When a germanium substitutional on gallium (Ge_Ga) in AuAg4Ga (space group #38) (1/6 substitution) is calculated with BEEF-vdW, the average DOS within approximately ±0.4 eV of the Fermi level is 0.278 states/eV per atom.
When a neutral vacant nickel site (Vac_Ni) in TaNi3 (space group #194) (Ni-rich case, periodic cell with 24 atoms) is calculated with r2SCAN+rVV10, the formation energy E_f is 2.06 eV.
When the (101) surface of LaCu2Zn4 (space group I4/mmm) (4.0 Å film) is calculated with DFT (PBEsol), the average DOS within approximately ±0.2 eV of the Fermi level is 0.694 states/eV per atom.
When a neutral vacant gallium site (Vac_Ga) (site 2 of 3) in Sr2Ga3 (space group #63) (Sr-rich case, periodic cell with 50 atoms) is calculated with r2SCAN meta-GGA, the formation energy E_f is 0.77 eV.
We ran rev-vdW-DF2 on a scandium substitutional on hafnium (Sc_Hf) in Hf3Si (space group #223) (1/24 substitution) (remark: doubtful: it includes the strain energy of another functional's geometry) and found that its ΔE_sub is -0.12 eV.
We ran HSE06 hybrid DFT on SrLa4Te5 (space group #139) and found that its average DOS within approximately ±0.2 eV of the Fermi level is 0.486 states/eV per atom.
We ran DFT (PBEsol) on a neutral vacant copper site (Vac_Cu) (site 3 of 3) in AgCu2 (space group #12) (36 atoms per supercell) (remark: doubtful: it relaxed to a cell whose proportions differ from the given one's by over 8%) and found that its average DOS within approximately ±0.4 eV of the Fermi level is 0.306 states/eV per atom.
When MgIrP(1 0 0) surface (space group #62) (9.5-Å-thick slab) is calculated with r2SCAN+SOC, the calculated E_gap is 0.00 eV.
We ran r2SCAN meta-GGA on a chlorine substitutional on sulfur (Cl_S) in AgCu2TiS4 (space group #121) (1/16 substitution) and found that its lattice parameter a is 5.464 Å, its c lattice constant is 10.70 Å, its mean distance between the dopant and its 4 nearest neighbours is 2.805 Å and its relative change in mean atomic volume is 1.290 %.
We ran r2SCAN meta-GGA on BiF2Cl (space group #63) and found that its calculated E_gap is 3.91 eV.
We ran DFT (PBEsol) on MgIrO4 (space group P21/c) and found that its lowest ω_opt(Γ) (< 0 if imaginary) is 107.5 cm⁻¹.
We ran HSE06 hybrid DFT on Ga substituting for Si in β-KSiH3 (space group Pnma) (1 in 8) and found that its lattice parameter a is 8.908 Å, its b lattice parameter is 5.408 Å, its c lattice constant is 6.890 Å, its mean distance between the dopant and its 3 nearest neighbours is 1.606 Å and its relative change in mean atomic volume is 1.151 %.
When a platinum substitutional on copper (Pt_Cu) in CuAu-ordered CuInS2 (space group #115) (1/8 substitution) is calculated with MACE-MPA-0 (machine-learned potential), the ΔE_sub is 1.06 eV.
When HfAg(0 0 1) surface (space group #129) (6.5-Å-thick slab) is calculated with r2SCAN+SOC, the surface energy is 3.04 J m⁻².
We ran HSE06+D3 on AuInTe2 (space group #49) and found that its calculated minimum direct energy gap is 1.680 eV.
When a neutral Si interstitial in Y3Ag2Si4 (space group C2/m) (27-atom cell) is calculated with r2SCAN+SOC, the average DOS within approximately ±0.4 eV of the Fermi level is 0.307 states/eV per atom.